Computed values

Compound & Space group & Case & Theory & Remark & Result \\
\hline
N on Si's site with added H near the interface of nitrided SiO2 on 4H-SiC(11-20) & - & 2.3 Å into the 4H-SiC from interface 1 & r2SCAN & one site in one model; a metastable level in HSE06; the same calculation in HSE06 missed its lab check & transition level above valence band of 4H-SiC (-1/-2) 2.53 eV \\
the reaction CH3CH2OH* → CH3CHOH* + H* on Rh(111) precovered with 2.5 Me-amd per nm² & - & 1.57 nm² cell, Me-amd: N,N'-dimethylacetamidinate & optB88-vdW//rev-vdW-DF2 & the same calculation in rev-vdW-DF2 missed its lab check on clean surfaces' barriers & activation barrier from the adsorbed reactant 0.90 eV; reverse activation barrier from the separately adsorbed products 0.81 eV \\
Si monovacancy near the interface between Si$_2$N$_2$O and Si(001) & - & 3.5 Å into the Si from interface 2, at a site bonded to 4 Si & TASK & one site in one model; shallow levels aren't counted; a nearby site is lower; a lower state of another sort isn't counted; includes a wider rearrangement of the stack; the carrier is trapped on other atoms nearby; its rebonding leaves an atom further out short of a bond & stable charge with the Fermi level at the VBM of Si 1 e; stable charge with the Fermi level at the CBM of Si -2 e \\
amorphous AlOF & - & ligand transfer F* + GeCl4 → Cl* + GeFCl3, which hands Cl to a top Al atom (originally bonded to 4 F and 2 O), 1.39 nm² cell & r2SCAN+rVV10 & not checked against measurements; one site of one small amorphous model; the starting site has a lower form & adsorption energy before reaction (negative if bound) -0.54 eV; reaction energy (from the separated reactants to the separated products) 0.41 eV; reaction energy (from the separated reactants to the adsorbed products, before desorption) -0.58 eV; desorption energy of the gaseous product 0.99 eV \\
Si$_2$H$_6$* + F* → SiH$_3$SiH$_2$* + HF* on Ru(0001) predosed to 11.8 F per nm² & - & 1.02 nm² cell & harmonic transition-state theory on optB88-vdW//rev-vdW-DF2 & the same calculation in rev-vdW-DF2 missed its lab check on clean surfaces' barriers; an adsorbed state may be short-lived; only an estimate, as no saddle converged & log10 of the backward rate constant in s⁻¹ (300 °C, per site at unit coverages) -4.7 \\
zinc-blende InP & F-43m & Pt on In's site, net spin 3 μB at charge 0 and 2 μB at charge -1 & HSE06 + one-dimensional multiphonon theory & the spin is unsure; from an extrapolated curve; other routes probably dominate; such values missed their lab check badly, and real capture can be far faster & direct multiphonon capture cross-section at 300 K (hole capture at charge -1) 4.2e-19 cm²; direct multiphonon capture cross-section at 150 K (hole capture at charge -1) 1.7e-21 cm²; direct multiphonon capture cross-section at 450 K (hole capture at charge -1) 9.9e-18 cm²; direct multiphonon capture coefficient at 300 K (hole capture at charge -1) 5.9e-12 cm³/s; activation energy of the capture cross-section near 300 K (hole capture at charge -1) 0.21 eV \\
hexagonal BN & - & pair made of an Al-for-B substitution and a N antisite on the B site, at the measured lattice, charge +1, spin 1/2, about C1 symmetry, nucleus: B with 3 N at 1.43 to 1.48 Å, 2.47 Å from the atom with the most spin & DD-PBE0 on HSE06 geometries & - & isotropic ¹¹B hyperfine coupling a -3.52 MHz; axial ¹¹B hyperfine coupling b (A∥ = a + 2b) 0.84 MHz; quadrupole coupling eQVzz/h of ¹¹B 3.47 MHz; net spin on the atom (in its Voronoi cell) 0.009 electrons \\
amorphous In-Ga-Zn-O (In:Ga:Zn = 10:1:1) & - & O atom (bonded to 3 In and 1 Zn; 2.53 Å from the defect) at interstitial H (charge -1; as H on metal; nearest metals In at 1.9 Å, In at 2.0 Å, Zn at 2.5 Å, In at 3.0 Å and In at 3.6 Å) & HSE06 on r2SCAN geometries & such values missed their lab check; a learned potential made the glass; usually not the lowest form at this charge; the sign means little, as η is near 1 & quadrupole coupling C_Q of ¹⁷O 2.61 MHz \\
Si on Mo at the coincident-site interface of tetragonal MoSi$_2$ (110) and β Si$_3$N$_4$ (0001) & - & one antisite atom per 0.53 nm², matched at 3:1 surface cells, rotated by 29.9°, Si3N4 strained by 3.1% and 2.8% & r2SCAN & this method missed its lab check; an idealized interface, with no sites tried inside the Si3N4; the two sides sheared, so it depends on the coverage; the fracture surfaces are metastable; includes a transfer of charge that parted faces wouldn't have & Rice-Wang change in the work of separation per antisite atom (negative if embrittling) (antisite atom on the Si3N4 fracture surface) -0.12 eV; change in the work of separation per area (antisite atom on the Si3N4 fracture surface) -0.04 J/m² \\
SiO$_2$(0001) (α-quartz) with a surface hydroxyl density of 9.7 nm⁻² in the form of geminal silanols & - & etch step (*O)2SiF2 + HF(g) → (*O)SiF3 + *OH (HF breaking the Si-O back bond, with a neighbouring group of the surface as the proton's relay), 1.44 nm² cell & ωB97M-V//r2SCAN+rVV10 & r2SCAN+rVV10 missed its lab check on barriers; a higher saddle may lie on the way; the saddle covers only a later part of the step & activation barrier (from the adsorbed state) 1.23 eV \\
rutile GeO$_2$ & - & Ge-site vacancy, net spin 2 μB at charge -2 and 1 μB at charge -3 & HSE06 & the carrier changes its orbital on the way; from an extrapolated curve; such barriers missed their lab check, and real ones can be far lower & classical capture barrier from the configuration-coordinate curves (electron capture at charge -2) 0.03 eV \\
amorphous In-Ga-Zn oxide (In:Ga:Zn = 1:1:4) & - & 11 O atoms (those within 4 Å of the defect) at an O vacancy holding one H (charge -1; as H on metal; the missing O was bonded to 1 In and 3 Zn; nearest metals Zn at 1.7 Å, Zn at 1.9 Å, Zn at 2.0 Å, In at 2.4 Å and Zn at 3.6 Å) & r2SCAN & not checked against measurements; a learned potential made the glass; it may ionize in a larger cell; metals trap two of the electrons, and in HSE06 such forms are almost never as stable as charge +1; includes a lasting rearrangement of the glass; without the cell's charged background, about 0.2 eV higher per unit of positive charge & mean initial-state O 1s binding-energy shift (relative to the same atoms without the defect) -0.17 eV \\
amorphous Ga-Zn oxide (Ga:Zn = 1:2) & - & O atom (bonded to 1 Ga and 2 Zn; 3.40 Å from the defect) at interstitial H (charge +1; as a hydroxyl; nearest metals Ga at 2.5 Å, Zn at 2.5 Å, Zn at 2.8 Å, Ga at 3.0 Å and Zn at 3.3 Å) & LAK on r2SCAN geometries & such values missed their lab check; a learned potential made the glass; includes a lasting rearrangement of the glass & quadrupole coupling C_Q of ¹⁷O 4.80 MHz \\
V$_2$N & P$\bar{3}$1m, #162 & Sb-for-vanadium substitution, rich limits set by the pure elements or spontaneous vacancies, ignoring other compounds & PBEsol on r2SCAN geometries & not checked against measurements & solution energy (V-rich, Sb from bulk Sb) 4.89 eV; solution energy (N-rich, Sb from bulk Sb) 3.21 eV \\
the gas-phase ion-pair formation e⁻ + In(OH)(Me-amd)2 → In(Me-amd)2⁺ + OH⁻ + e⁻ & - & Me-amd: N,N'-dimethylacetamidinato & B2GP-PLYP-D3(BJ)//ωB97X-D3(BJ) & not checked against measurements & thermochemical threshold energy at 0 K 6.96 eV \\
ferroelectric o-phase (Pca21) ZrO$_2$ (111) layer between two grounded Ru (0001) contacts & - & 6 cation planes thick, hcp Ru strained to fit the film, abrupt single-domain model, polarization counted from cubic fluorite, with 1 O added for each outermost cation at its top interface, polarized toward the top interface & r2SCAN+rVV10 & not checked against measurements & out-of-plane electric field in the film (negative if it opposes the polarization) 3.5 MV/cm \\
gas-phase reaction BCl$_2$I + HI → BClI$_2$ + HCl & - & - & transition-state theory with Eckart tunneling on ωB97M-V//ωB97X-D3(BJ) & this method missed its lab check on rates & log10 of the reaction probability per collision (100 °C, high-pressure limit) -18.7; log10 of the reaction probability per collision (200 °C, high-pressure limit) -15.6; log10 of the reaction probability per collision (300 °C, high-pressure limit) -13.4; log10 of the reaction probability per collision (400 °C, high-pressure limit) -11.9 \\
gaseous Hf(OMe)4(PMe3) & - & name: tetramethoxo(trimethylphosphine)hafnium & ωB97X-D3(BJ) & - & zero-point energy 7.637 eV \\
alpha-Al$_2$O$_3$ & - & Pd-for-Al substitution, charge -2, spin 1/2, about C1 symmetry, nucleus: Al with 6 O at 1.82 to 2.07 Å, 2.8 Å from the atom with the most spin & PBEsol on HSE06 geometries & - & quadrupole coupling eQVzz/h of ²⁷Al -3.24 MHz; net spin on the atom (in its Voronoi cell) 0.000 electrons \\
SiH$_3$ on Ni/Si-terminated NiSi(111) + 1.3 iPr-amd/nm² precoverage & - & 1.54 nm² cell, iPr-amd: N,N'-diisopropylacetamidinate & rev-vdW-DF2 & - & net Bader charge on the adsorbate -0.08 e; work function change on adsorption 0.08 eV; highest harmonic wavenumber of the adsorbate 2118 cm-1 \\
Ru(acac)2(CO)2 adsorbed on Ru/Si-terminated CsCl-type RuSi(110) & - & acac: acetylacetonate & rev-vdW-DF2 & this method missed its lab check & adsorption energy (negative if bound) -1.09 eV \\
otherwise bare Ge(001)-(2×1) & - & reaction Cl* + H* → HCl(g) (recombinative desorption) at facing atoms of two dimer rows (Ge-Cl and Ge-H), 2.56 nm² cell & transition-state theory on r2SCAN+rVV10 & this method missed its lab check on barriers; the products lie above the transition state & log10 of the rate constant of crossing the barrier in s⁻¹ (300 °C) 1.8; log10 of the rate constant of crossing the barrier in s⁻¹ (400 °C) 3.6; log10 of the rate constant of crossing the barrier in s⁻¹ (500 °C) 4.8 \\
wurtzite GaN & - & pair made of a B-for-Ga substitution and a Fe-for-Ga substitution, charge 0, spin 5/2, about C1 symmetry, nucleus: Ga with 4 N at 1.95 to 1.96 Å, 3.21 Å from the atom with the most spin & HSE06 & the isotropic part lacks core polarization & isotropic ⁶⁹Ga hyperfine coupling a 6.06 MHz; axial ⁶⁹Ga hyperfine coupling b (A∥ = a + 2b) 0.96 MHz \\
Mg,Nb-codoped polar orthorhombic ZrO$_2$ (Pca2₁) with 3.12% Mg and 6.25% Nb on the cation sites & - & stress-free, one quasi-random Zr29Nb2MgO64 cell, lowest unconstrained path found for polarization reversal in 32 formula units & LDA & not checked against measurements & switching barrier 28.4 meV per formula unit \\
TaC & Fm$\bar{3}$m, #225 & Rh in solid solution, rich limits set by the pure elements or spontaneous vacancies, ignoring other compounds & RPBE on r2SCAN geometries & not checked against measurements & equilibrium activation energy of diffusion as an interstitial, from its most stable site (Ta-rich) 6.86 eV; equilibrium activation energy of diffusion as an interstitial, from its most stable site (C-rich) 7.28 eV \\
5-atom Au cluster on hydroxylated monoclinic HfO$_2$($\bar{1}$11), with 2.3 terminal OH and 2.3 bridging OH per nm² & - & lowest form found, unreacted with the surface & PBEsol & the same calculation in r2SCAN+rVV10 missed its lab check & binding energy per atom against isolated adatoms (positive if bound) 1.45 eV; energy to detach one atom as an isolated adatom 1.05 eV; energy per atom relative to the bulk metal 1.26 eV; binding energy per atom against free atoms (positive if bound) 2.48 eV; energy to split into adsorbed clusters of 3 and 2 atoms 1.02 eV \\
Mg_Cu at the θ-CuAl$_2$(001)/TiN(001) CSL interface with Al termination of the θ-CuAl$_2$ & - & substituting for Cu 2.2 Å from the interface plane, one solute atom per 0.72 nm², matched at 1:4 surface cells, rotated by 0°, TiN strained by 0.3% and 0.3% & r2SCAN & not checked against measurements; an idealized interface, with no sites tried inside the TiN & segregation energy from a substitutional site in bulk CuAl2 (negative if bound) 0.15 eV \\
amorphous oxide of In and Zn in the atomic ratio 2:1 & - & O atom (bonded to 3 In; 2.65 Å from the defect) at interstitial H (charge -1; as a hydroxyl; nearest metals In at 2.6 Å, In at 2.8 Å, In at 2.8 Å, In at 2.8 Å and In at 3.2 Å) & r2SCAN & not checked against measurements; a learned potential made the glass; it may ionize in a larger cell; metals trap two of the electrons, and in HSE06 such forms are almost never as stable as charge +1; includes a lasting rearrangement of the glass; without the cell's charged background, about 0.2 eV higher per unit of positive charge; with the core hole its sign may differ & initial-state O 1s binding-energy shift (relative to its element's mean in the defect-free film) -0.24 eV; initial-state O 1s binding-energy shift (relative to the same atom without the defect) -0.37 eV \\
reaction ScCp2Cl(g) + 5 Al(CH3)3(g) + 1/2 H2(g) → Al3Sc(s) + AlCp(g) + AlCl(g) + CpH(g) + 15 CH3(g) & - & - & ωB97M(2) with measured sublimation enthalpies and rev-vdW-DF2's formation energy of the solid & the same calculation in ωB97M-V missed its lab check & reaction enthalpy at 298 K 29.97 eV \\
gas-phase dissociation Y(EtCp) → Y + EtCp & - & - & CCSD(T)//ωB97X-D3(BJ) & not checked against measurements; a ground state's spin is unsure; an atom's spin-orbit lowering may be too small & bond dissociation energy at 0 K 4.24 eV \\
amorphous In-Ga-Zn-O (In:Ga:Zn = 4:1:1) & - & mean spectrum of 8 random O atoms, defect-free, quenched sample 7, 1 eV broadening, energy scale calibrated to ZnO's measured peak & r2SCAN with half a core hole & not checked against measurements; a learned potential made the glass & peak cross-section of the O K-edge absorption (1st of 2 peaks) 0.92 Mb; peak cross-section of the O K-edge absorption (2nd of 2 peaks) 0.90 Mb \\
TaN(001)/amorphous Al$_2$O$_3$/TaN(001) & - & Al atom (bonded to 4 O at 1.73 to 1.81 Å; 3.4 Å into the amorphous Al2O3 from the electrode's outer plane) in a stack & r2SCAN ΔSCF & atoms' shifts narrowly missed their lab check; one small model of the interface; the stack has a lower, rebuilt form; the oxide's binding energies are probably too high & core-level Al 2p binding energy (from the Fermi level, calibrated to one measured line) 76.11 eV \\